Computed values

compound	space group	theory	result
Co2GeO3	P-1, no. 2	r²SCAN+U	elastic constant (C24) -1.9 GPa; elastic constant (C25) -7.5 GPa; elastic constant (C26) 4.8 GPa; elastic constant (C34) 8.9 GPa; elastic constant (C35) -14.5 GPa; elastic constant (C36) 4.5 GPa
La4SbAsSe2	P2/m, no. 10	r²SCAN+rVV10	elastic constant (C46) 23.3 GPa
Ag3Ca2Sr	P4/mmm, no. 123	DFT-r2SCAN	elastic constant (C11) 54.4 GPa; elastic constant (C12) 27.3 GPa; elastic constant (C13) 27.6 GPa; elastic constant (C33) 58.5 GPa; elastic constant (C44) 17.3 GPa; elastic constant (C66) 16.7 GPa
GaInCu2Te4	I-42m, no. 121	r²SCAN+rVV10	elastic constant (C11) 75.4 GPa; elastic constant (C12) 45.0 GPa; elastic constant (C13) 44.8 GPa; elastic constant (C33) 75.5 GPa; elastic constant (C44) 33.4 GPa; elastic constant (C66) 33.8 GPa
GaIrMnV	I-4m2, no. 119	DFT-r2SCAN	elastic constant (C11) 229 GPa; elastic constant (C12) 165 GPa; elastic constant (C13) 137 GPa; elastic constant (C33) 214 GPa; elastic constant (C44) 103 GPa; elastic constant (C66) 139 GPa
Pd5CrTe	P4/mmm, no. 123	DFT-r2SCAN	elastic constant (C11) 181 GPa; elastic constant (C12) 115 GPa; elastic constant (C13) 126 GPa; elastic constant (C33) 186 GPa; elastic constant (C44) 65.4 GPa; elastic constant (C66) 59.1 GPa
Ti2VGa	P4/mmm	DFT-r2SCAN	elastic constant (C11) 152 GPa; elastic constant (C12) 118 GPa; elastic constant (C13) 117 GPa; elastic constant (C33) 157 GPa; elastic constant (C44) 75.1 GPa; elastic constant (C66) 89.2 GPa
Ga2Zn2MgBa	P-3m1, no. 164	DFT-r2SCAN	elastic constant (C11) 116 GPa; elastic constant (C12) 31.6 GPa; elastic constant (C13) 23.4 GPa; elastic constant (C33) 88.1 GPa; elastic constant (C44) 25.3 GPa; elastic constant (C14) 5.3 GPa